| crystal | space group | system | theory | remark | change in work of separation per C solute atom vs. the undoped crystal, without surface relaxation [eV] | maximum traction under rigid separation (estimated at the r2SCAN peak-traction opening) [GPa] | relative change in maximum cleavage stress with respect to the pristine crystal, estimated at the separation where the r²SCAN traction peaks [%] |
|---|---|---|---|---|---|---|---|
| cubic Al | Fm-3m, #225 | (111) cleavage through a layer of interstitial C, C coverage 3.63 atoms nm⁻² or 1 per 4 primitive 1×1 cells, no net cell charge, cleavage through a 2.30 Å interlayer gap | r2SCAN+rVV10 on r2SCAN geometries | not checked against measurements | 0.66 | 15.2 | 8.9 |